KLiNpBr6 in P-31c by r²SCAN+U => distance between the nearest lithium and bromine atoms 2.77 Å, distance between the nearest neptunium and bromine atoms 2.78 Å, distance between the nearest potassium and bromine atoms 3.29 Å
MgZrTeO6 in P-31c by r2SCAN meta-GGA => distance between the nearest tellurium and oxygen atoms 1.93 Å, distance between the nearest zirconium and oxygen atoms 2.10 Å, distance between the nearest magnesium and oxygen atoms 2.19 Å
La<sub>4</sub>Ga<sub>3</sub>Sn in Pmm2, no. 25 by r2SCAN meta-GGA => first-neighbor distance r(Ga–Ga) 2.67 Å, distance between the nearest gallium and tin atoms 2.78 Å, distance between the nearest lanthanum and gallium atoms 3.27 Å, distance between the nearest lanthanum and tin atoms 3.30 Å
Zr3Pt5 in P4/mmm by r2SCAN meta-GGA => distance between the nearest zirconium and platinum atoms 2.75 Å, first-neighbor distance r(Pt–Pt) 2.81 Å
NbV4Ni4P4 in I4/m by r2SCAN meta-GGA => distance between the nearest nickel and phosphorus atoms 2.16 Å, distance between the nearest vanadium and phosphorus atoms 2.44 Å, distance between the nearest niobium and phosphorus atoms 2.52 Å
LiScHfS4 in Imma by r2SCAN meta-GGA => distance between the nearest lithium and sulfur atoms 2.41 Å, distance between the nearest hafnium and sulfur atoms 2.53 Å, distance between the nearest scandium and sulfur atoms 2.58 Å
Zr<sub>3</sub>TiN in Pm-3m, no. 221 by r2SCAN meta-GGA => distance between the nearest zirconium and nitrogen atoms 2.25 Å, distance between the nearest zirconium and titanium atoms 3.19 Å
Pd<sub>4</sub>Cu<sub>2</sub>Al in P1, no. 1 by r2SCAN meta-GGA => distance between the nearest palladium and aluminum atoms 2.56 Å, distance between the nearest palladium and copper atoms 2.56 Å, first-neighbor distance r(Cu–Cu) 2.58 Å
ordered K<sub>0.25</sub>Na<sub>0.5</sub>Li<sub>0.25</sub>Br in Cmcm, no. 63 by r²SCAN+rVV10 => distance between the nearest lithium and bromine atoms 2.46 Å, distance between the nearest sodium and bromine atoms 2.89 Å, distance between the nearest potassium and bromine atoms 3.28 Å
Y<sub>3</sub>Ga<sub>4</sub>Ge<sub>2</sub> in C2/m, no. 12 by r2SCAN meta-GGA => first-neighbor distance r(Ga–Ga) 2.42 Å, distance between the nearest gallium and germanium atoms 2.45 Å, distance between the nearest yttrium and gallium atoms 2.98 Å
RbK2Tl3I6 in C2/m by r²SCAN+rVV10 => distance between the nearest thallium and iodine atoms 3.46 Å, distance between the nearest potassium and iodine atoms 3.49 Å, distance between the nearest rubidium and iodine atoms 3.57 Å
C<sub>12</sub>H<sub>8</sub>N<sub>2</sub>O<sub>6</sub>S in P2<sub>1</sub>, no. 4 by r²SCAN+rVV10 => distance between the nearest carbon and hydrogen atoms 1.08 Å, distance between the nearest oxygen and nitrogen atoms 1.22 Å, first-neighbor distance r(C–C) 1.38 Å, distance between the nearest oxygen and sulfur atoms 1.44 Å
Hf<sub>6</sub>O in P-31m, no. 162 by r2SCAN meta-GGA => distance between the nearest hafnium and oxygen atoms 2.26 Å
Rb<sub>3</sub>VSe<sub>4</sub> in I-43m, no. 217 by r²SCAN+rVV10 => distance between the nearest vanadium and selenium atoms 2.29 Å, distance between the nearest rubidium and selenium atoms 3.32 Å
ReOF4 in C2/c by r²SCAN+rVV10 => distance between the nearest rhenium and oxygen atoms 1.64 Å, distance between the nearest rhenium and fluorine atoms 1.85 Å
C<sub>8</sub>H<sub>12</sub>N<sub>2</sub>O<sub>5</sub> in P-1, no. 2 by r²SCAN+rVV10 => distance between the nearest hydrogen and nitrogen atoms 1.02 Å, distance between the nearest carbon and hydrogen atoms 1.08 Å, distance between the nearest carbon and oxygen atoms 1.21 Å